Calculated properties

EAM (force field) gives Fe5Co2Ni5 (C2/m) a shear modulus (Hill average) of 51.89 GPa, a Young's modulus (Hill average) of 139.2 GPa, a highest zone-centre vibration of the computed cell of 304.9 cm⁻¹, a Poisson's ratio (Hill average) of 0.341, a longitudinal speed of sound in a polycrystal of 5.037 km/s and a transverse speed of sound in a polycrystal of 2.473 km/s.
GGA-PBEsol gives the Cs2Te3 (100) surface (Immm) (d_slab = 4.4 Å) an electron affinity of 2.6 eV.
EAM (force field) gives Co2Cu2Al (I4/mmm) a volume of 12 Å³/atom.
r²SCAN+rVV10 gives SnSiBi2Te6 (P31m) a density of 6.321 g/cm³, a mean distance to the nearest neighbour of 2.723 Å, a lattice constant a of 7.411 Å, a lattice constant c of 7.349 Å, a mean distance from Sn to its 4 nearest neighbours of 2.712 Å and a mean distance from Si to its 4 nearest neighbours of 2.524 Å.
r²SCAN+rVV10 gives a neutral Se antisite on the Pb site (SePb) (next to 4 S and 2 Se) in Pb4S3Se (Fmm2) (vs. pure elements, 32 atoms/cell) (remark: doubtful: it includes the strain energy of another functional's geometry) a formation energy of 2.9 eV.
r²SCAN predicts that InGe (P4/mmm) has a density of states within about 0.4 eV of the Fermi level of 0.455 states/eV per atom.
r²SCAN gives the LiBa2AgP2 (11-20) surface (P-6m2) (d_slab = 6.7 Å) a surface energy of 0.8 J/m2.
DFT-LDA predicts that the PdIn2 (111) surface (Fm-3m) (d_slab = 7.3 Å) has a calculated band gap of 0.0 eV.
r²SCAN predicts that the Zr4RhGe (100) surface (I422) (d_slab = 13.1 Å) has a surface energy of 2.1 J/m2.
HSE predicts that the W7Ag (010) surface (Cmmm) (d_slab = 11.1 Å) has a calculated band gap of 0.0 eV.
mBEEF predicts that a N dopant on a P site (NP) (next to 1 Ga and 3 In) in In4GaP2As3 (P1) (1/6 substitution) (remark: doubtful: it includes the strain energy of another functional's geometry) has a substitution energy of 1.3 eV.
HSE gives the RhPtNiGa (110) surface (F-43m) (d_slab = 8.4 Å) (remark: doubtful: the cells may be in different spin or electronic states, so their differences needn't come from the stated change) a density of states within about 0.2 eV of the Fermi level of 0.307 states/eV per atom, a spin polarisation near the Fermi level of -6.51 % and a largest spin moment on one atom of 1.344 μB.